Calculated properties

Ti2NiSi2 [C2/m]; r²SCAN; ε_2 at 0.5 eV excluding the intraband (Drude) term 58; ε_2 at 0.75 eV excluding the intraband (Drude) term 36; ε_2 at 1 eV excluding the intraband (Drude) term 33; ε_2 at 1.25 eV excluding the intraband (Drude) term 30; ε_2 at 1.5 eV excluding the intraband (Drude) term 24; ε_2 at 2 eV excluding the intraband (Drude) term 18
Ba-Ca-Pt compound Ba3CaPt [Pm-3m, No. 221]; r²SCAN; ε_2 at 3 eV excluding the intraband (Drude) term 6.0; ε_2 at 5 eV excluding the intraband (Drude) term 3.2
YPd3Pt2 [R-3m]; r²SCAN; ε_2 at 0.5 eV excluding the intraband (Drude) term 100; ε_2 at 0.75 eV excluding the intraband (Drude) term 54; ε_2 at 1 eV excluding the intraband (Drude) term 39; ε_2 at 1.25 eV excluding the intraband (Drude) term 31; ε_2 at 1.5 eV excluding the intraband (Drude) term 23; ε_2 at 2 eV excluding the intraband (Drude) term 13
CaEuFeNbO6 [F-43m, No. 216]; r²SCAN+U; ε_2 at 3 eV excluding the intraband (Drude) term 0.15; ε_2 at 5 eV excluding the intraband (Drude) term 5.0
Ca2RhSb2 (calcium rhodium antimonide) [C2/m, No. 12]; r²SCAN+rVV10; ε_2 at 0.5 eV excluding the intraband (Drude) term 26; ε_2 at 0.75 eV excluding the intraband (Drude) term 22; ε_2 at 1 eV excluding the intraband (Drude) term 19; ε_2 at 1.25 eV excluding the intraband (Drude) term 17; ε_2 at 1.5 eV excluding the intraband (Drude) term 14; ε_2 at 2 eV excluding the intraband (Drude) term 11
Ta-Ni-Cu compound TaNi6Cu5 [P2/m, No. 10]; r²SCAN; ε_2 at 3 eV excluding the intraband (Drude) term 12; ε_2 at 5 eV excluding the intraband (Drude) term 7.8
Mg2IrSi2 [C2/m]; r²SCAN; ε_2 at 0.5 eV excluding the intraband (Drude) term 32; ε_2 at 0.75 eV excluding the intraband (Drude) term 28; ε_2 at 1 eV excluding the intraband (Drude) term 24; ε_2 at 1.25 eV excluding the intraband (Drude) term 23; ε_2 at 1.5 eV excluding the intraband (Drude) term 18; ε_2 at 2 eV excluding the intraband (Drude) term 15
chromium disulfide [Fd-3m, No. 227]; r²SCAN; ε_2 at 3 eV excluding the intraband (Drude) term 12; ε_2 at 5 eV excluding the intraband (Drude) term 8.3
Y6As3TeS2 [C2/m, No. 12]; r²SCAN; ε_2 at 3 eV excluding the intraband (Drude) term 6.4; ε_2 at 5 eV excluding the intraband (Drude) term 8.2
Sr-In-Al compound Sr2InAl3 [Cm, No. 8]; r²SCAN; ε_2 at 0.5 eV excluding the intraband (Drude) term 22; ε_2 at 0.75 eV excluding the intraband (Drude) term 21; ε_2 at 1 eV excluding the intraband (Drude) term 28; ε_2 at 1.25 eV excluding the intraband (Drude) term 30; ε_2 at 1.5 eV excluding the intraband (Drude) term 26; ε_2 at 2 eV excluding the intraband (Drude) term 31
LaIrGa6 [P4/mmm]; r²SCAN; ε_2 at 0.5 eV excluding the intraband (Drude) term 87; ε_2 at 0.75 eV excluding the intraband (Drude) term 54; ε_2 at 1 eV excluding the intraband (Drude) term 35; ε_2 at 1.25 eV excluding the intraband (Drude) term 23; ε_2 at 1.5 eV excluding the intraband (Drude) term 18; ε_2 at 2 eV excluding the intraband (Drude) term 19
Sr-Cu-Ga compound Sr2Cu2Ga3 [C2/m, No. 12]; r²SCAN; ε_2 at 0.5 eV excluding the intraband (Drude) term 50; ε_2 at 0.75 eV excluding the intraband (Drude) term 43; ε_2 at 1 eV excluding the intraband (Drude) term 35; ε_2 at 1.25 eV excluding the intraband (Drude) term 24; ε_2 at 1.5 eV excluding the intraband (Drude) term 16; ε_2 at 2 eV excluding the intraband (Drude) term 12
Cu-Ga-Al compound CuGaAl4 [I41/amd, No. 141]; r²SCAN; ε_2 at 0.5 eV excluding the intraband (Drude) term 23; ε_2 at 0.75 eV excluding the intraband (Drude) term 29; ε_2 at 1 eV excluding the intraband (Drude) term 12; ε_2 at 1.25 eV excluding the intraband (Drude) term 15; ε_2 at 1.5 eV excluding the intraband (Drude) term 20; ε_2 at 2 eV excluding the intraband (Drude) term 22
BaSrCa2In2 [P-3m1]; r²SCAN; ε_2 at 3 eV excluding the intraband (Drude) term 6.8; ε_2 at 5 eV excluding the intraband (Drude) term 4.4
Ag4InP10 [R3m]; r²SCAN; ε_2 at 0.5 eV excluding the intraband (Drude) term 6.6; ε_2 at 0.75 eV excluding the intraband (Drude) term 3.7; ε_2 at 1 eV excluding the intraband (Drude) term 2.4; ε_2 at 1.25 eV excluding the intraband (Drude) term 1.7; ε_2 at 1.5 eV excluding the intraband (Drude) term 2.0; ε_2 at 2 eV excluding the intraband (Drude) term 5.6
Sc-Mn-Al compound ScMn2Al4 [I4/mmm, No. 139]; r²SCAN; ε_2 at 0.5 eV excluding the intraband (Drude) term 65; ε_2 at 0.75 eV excluding the intraband (Drude) term 42; ε_2 at 1 eV excluding the intraband (Drude) term 30; ε_2 at 1.25 eV excluding the intraband (Drude) term 24; ε_2 at 1.5 eV excluding the intraband (Drude) term 20; ε_2 at 2 eV excluding the intraband (Drude) term 17
Zr-In compound Zr4In3 [P6/mmm, No. 191]; r²SCAN; ε_2 at 3 eV excluding the intraband (Drude) term 13; ε_2 at 5 eV excluding the intraband (Drude) term 13
La-Ga compound LaGa [Pm-3m, No. 221]; r²SCAN; ε_2 at 0.5 eV excluding the intraband (Drude) term 3.4; ε_2 at 0.75 eV excluding the intraband (Drude) term 25; ε_2 at 1 eV excluding the intraband (Drude) term 46; ε_2 at 1.25 eV excluding the intraband (Drude) term 52; ε_2 at 1.5 eV excluding the intraband (Drude) term 45; ε_2 at 2 eV excluding the intraband (Drude) term 24
CuNb4S8 (copper niobium sulfide) [P63/mmc, No. 194]; r²SCAN; ε_2 at 3 eV excluding the intraband (Drude) term 13; ε_2 at 5 eV excluding the intraband (Drude) term 11
Sc-Hf-W compound ScHfW4 [F-43m, No. 216]; r²SCAN; ε_2 at 3 eV excluding the intraband (Drude) term 17; ε_2 at 5 eV excluding the intraband (Drude) term 9.8
Ba2Ni3Si5 [Ibam]; r²SCAN; ε_2 at 0.5 eV excluding the intraband (Drude) term 25; ε_2 at 0.75 eV excluding the intraband (Drude) term 17; ε_2 at 1 eV excluding the intraband (Drude) term 20; ε_2 at 1.25 eV excluding the intraband (Drude) term 21; ε_2 at 1.5 eV excluding the intraband (Drude) term 19; ε_2 at 2 eV excluding the intraband (Drude) term 14
Ti4GePN2 [P-6m2, No. 187]; r²SCAN; ε_2 at 0.5 eV excluding the intraband (Drude) term 70; ε_2 at 0.75 eV excluding the intraband (Drude) term 43; ε_2 at 1 eV excluding the intraband (Drude) term 33; ε_2 at 1.25 eV excluding the intraband (Drude) term 30; ε_2 at 1.5 eV excluding the intraband (Drude) term 26; ε_2 at 2 eV excluding the intraband (Drude) term 24
La-Rh-Cu compound LaRh3Cu2 [P6/mmm, No. 191]; r²SCAN; ε_2 at 0.5 eV excluding the intraband (Drude) term 94; ε_2 at 0.75 eV excluding the intraband (Drude) term 62; ε_2 at 1 eV excluding the intraband (Drude) term 51; ε_2 at 1.25 eV excluding the intraband (Drude) term 57; ε_2 at 1.5 eV excluding the intraband (Drude) term 36; ε_2 at 2 eV excluding the intraband (Drude) term 25
YNiRuB2 [I-4m2]; r²SCAN; ε_2 at 0.5 eV excluding the intraband (Drude) term 28; ε_2 at 0.75 eV excluding the intraband (Drude) term 42; ε_2 at 1 eV excluding the intraband (Drude) term 23; ε_2 at 1.25 eV excluding the intraband (Drude) term 16; ε_2 at 1.5 eV excluding the intraband (Drude) term 18; ε_2 at 2 eV excluding the intraband (Drude) term 20